Computed values

Al2YLaO6 (P4/mmm) / optB88-vdW / effective mass of electrons 0.54 m₀
SnZrCa2O6 (Amm2) / PBEsol / effective mass of electrons 0.41 m₀
GaIn3N4 (Pc) / r2SCAN / effective mass of electrons 0.05 m₀
VNb2TaO10 (Pm), +1.5% uniaxial strain parallel to [100] / r2SCAN+D3(BJ) (remark: doubtful) / effective mass of electrons 1.42 m₀
Lu2Si2O7 (C2/m) / mBJ / effective mass of electrons 0.51 m₀
orthorhombic lead chloride, +1.2% biaxial strain parallel to (010) / PBE / effective mass of electrons 1.10 m₀
Ti2ZrBa3O9 (Amm2), +2% biaxial strain parallel to (001) / PBEsol / effective mass of electrons 0.75 m₀
SiSe2 (silicon diselenide) (I-42d), in the GeSe2 lattice / r2SCAN (remark: doubtful) / effective mass of electrons 0.64 m₀
2H-tungsten diselenide (P6_3/mmc), -1% uniaxial strain parallel to [1-100] / GFN1-xTB (tight binding) (remark: doubtful) / effective mass of electrons 0.55 m₀
Re2O4Cl5 (P1), biaxially strained by +1.5% in the (001) plane, cell otherwise fixed / rev-vdW-DF2 (remark: doubtful) / effective mass of electrons 4.44 m₀
SnPbZr2O6 (Pmm2), -0.75% uniaxial strain along [010] / PBE / effective mass of electrons 0.36 m₀
InCu2ScO4 (P-3m1) / PBE+U+D3(BJ)-ATM / effective mass of electrons 0.43 m₀